DFT results

Crystal  Symmetry  Theory  Mean distance d_avg of the 12 nearest atoms from the Mo site [Å]
monoclinic Ge₂MoSi₂Zr  C2/m, no. 12  PBEsol  2.798
NbMo3Al4  Pm  r2SCAN  2.812
MoAl7  P2/m  r2SCAN  2.785